First-principles data

At the PBE level, a neutral Te-site vacancy (site 3 of 6) in trigonal ordered Hg<sub>0.5</sub>Zn<sub>0.5</sub>Te (P3m1) (36-atom cell, from the pure elements) shows a formation energy E<sub>f</sub> of 1.63 eV. At the PBE level, neutral Li at an interstitial site in β-N<sub>4</sub>Sn<sub>3</sub> (28-atom cell, N-rich) shows a formation energy E<sub>f</sub> of -1.11 eV. At the MACE-MPA-0 (machine-learned potential) level, a neutral O-site vacancy (site 2 of 3) in tetragonal lead titanium tin oxide (Pb<sub>2</sub>TiSnO<sub>6</sub>) (I4mm) (30-atom cell, from the pure elements) shows a formation energy E<sub>f</sub> of 3.16 eV. According to LDA, a neutral Ga vacancy in Sc3GaC (Pm-3m) (35-atom cell, from the pure elements) (remark: doubtful: it includes the strain energy of another functional's geometry) has a formation energy E<sub>f</sub> of 3.81 eV. According to TPSS, a neutral Al-site vacancy (11-fold site) in trigonal Pt<sub>2</sub>Al<sub>3</sub> intermetallic (P-3m1) (30-atom cell, Pt-rich) (remark: doubtful: it includes the strain energy of another functional's geometry) has a formation energy E<sub>f</sub> of 1.21 eV. At the PBEsol level, a neutral Si-site vacancy in α-MoSi<sub>2</sub> (27-atom cell, Si-rich) shows a formation energy E<sub>f</sub> of 3.38 eV. According to r2SCAN+rVV10, a neutral Cs-site vacancy in orthorhombic cesium copper bromide (CsCu<sub>2</sub>Br<sub>3</sub>) (Cmcm) (24-atom cell, from the pure elements) (remark: doubtful: it includes the strain energy of another functional's geometry) has a formation energy E<sub>f</sub> of 3.85 eV. At the LDA level, a neutral O-site vacancy (next to 6 Sr) in trigonal strontium calcium oxide (Sr<sub>2</sub>CaO<sub>3</sub>) (P-3m1) (under -2.4% of biaxial strain in the (0001) plane ({111} on the underlying cubic axes), 24-atom cell, from the pure elements) (remark: doubtful: it includes the strain energy of another functional's geometry) shows a formation energy E<sub>f</sub> of 7.07 eV. According to PBEsol, a neutral La-site vacancy (site 1 of 3) in orthorhombic La<sub>4</sub>O<sub>4</sub>Se<sub>3</sub> (Amm2) (33-atom cell, from the pure elements) (remark: doubtful) has a formation energy E<sub>f</sub> of 9.93 eV. According to r2SCAN+D3(BJ), a neutral V vacancy in MoVS4 (P-6m2) (24-atom cell, from the pure elements) (remark: doubtful: it includes the strain energy of another functional's geometry) has a formation energy E<sub>f</sub> of 5.98 eV. According to RPBE, neutral interstitial K in rhombohedral ordered K<sub>0.5</sub>Na<sub>0.5</sub>SbO<sub>3</sub> (R3) (30-atom cell, from the pure elements) (remark: doubtful: it includes the strain energy of another functional's geometry) has a formation energy E<sub>f</sub> of 0.44 eV. At the PBEsol level, a neutral Sr-site vacancy in MgCu2-type Al<sub>2</sub>Sr (24-atom cell, Al-rich) (remark: doubtful) shows a formation energy E<sub>f</sub> of 1.32 eV. At the r2SCAN level, a neutral Si-site vacancy (site 4 of 5) in trigonal ordered Ge<sub>0.375</sub>Si<sub>0.625</sub> (P3m1) (32-atom cell, Si-rich) (remark: doubtful: it includes the strain energy of another functional's geometry) shows a formation energy E<sub>f</sub> of 2.79 eV. According to PW91, a neutral O-site vacancy (site 4 of 7) in orthorhombic B<sub>2</sub>K<sub>3</sub>NbO<sub>12</sub>Ta<sub>2</sub> (Amm2) (40-atom cell, from the pure elements) (remark: doubtful: it includes the strain energy of another functional's geometry) has a formation energy E<sub>f</sub> of 5.69 eV. At the PBEsol level, neutral interstitial S in defect chalcopyrite Ga<sub>2</sub>S<sub>4</sub>Zn (35-atom cell, from the pure elements) shows a formation energy E<sub>f</sub> of 1.91 eV. According to PBEsol, a neutral Li vacancy in LiCu3 (I4/mmm) (32-atom cell, Li-rich) has a formation energy E<sub>f</sub> of 1.37 eV. According to PBEsol, neutral antisite S on the Hg sublattice in orthorhombic ordered Cd<sub>0.5</sub>Hg<sub>0.5</sub>S<sub>0.5</sub>Se<sub>0.5</sub> (Pmm2) (32-atom cell, from the pure elements) has a formation energy E<sub>f</sub> of 2.01 eV. At the r2SCAN level, a neutral K-site vacancy (8-fold site) in orthorhombic FK<sub>2</sub>O<sub>3</sub>P (Pnma) (28-atom cell, from the pure elements) shows a formation energy E<sub>f</sub> of 5.16 eV. According to r2SCAN+rVV10, neutral interstitial S in trigonal NbS<sub>2</sub>Se<sub>2</sub>Sn (P3m1) (24-atom cell, from the pure elements) (remark: doubtful: it includes the strain energy of another functional's geometry) has a formation energy E<sub>f</sub> of 1.47 eV. At the PBE level, neutral antisite C on the Al sublattice in monoclinic zirconium aluminum carbide (Zr<sub>5</sub>Al<sub>2</sub>C<sub>3</sub>) (C2/m) (30-atom cell, from the pure elements) (remark: doubtful: it includes the strain energy of another functional's geometry) shows a formation energy E<sub>f</sub> of 3.06 eV. According to PBEsol, neutral interstitial Li in cubic lithium fluoride (LiF) (Fm-3m) (54-atom cell, Li-rich) has a formation energy E<sub>f</sub> of 5.08 eV. At the PET-OMat-S (machine-learned potential) level, a neutral Se vacancy in CdMnSSe (R3m) (32-atom cell, from the pure elements) shows a formation energy E<sub>f</sub> of 2.04 eV. According to PBE, a neutral Se vacancy in Mg2Cd2S3Se (Cmmm) (under -1% of biaxial strain in the (010) plane ({001} on the underlying tetragonal axes), 32-atom cell, from the pure elements) has a formation energy E<sub>f</sub> of 2.24 eV. At the rev-vdW-DF2 level, a neutral Te-site vacancy (site 2 of 2) in trigonal ordered MoS<sub>0.5</sub>Se<sub>0.5</sub>Te (P3m1) (24-atom cell, from the pure elements) shows a formation energy E<sub>f</sub> of 2.34 eV.